We ran HSE on HfIn3N4 in Pm-3m, no. 221 (remark: without LO-TO splitting) and found that its highest optical phonon frequency at Γ is 490 cm-1.
We ran r²SCAN on V2CSb in P6_3/mmc, no. 194 (remark: without LO-TO splitting) and found that its highest optical phonon frequency at Γ is 644 cm-1.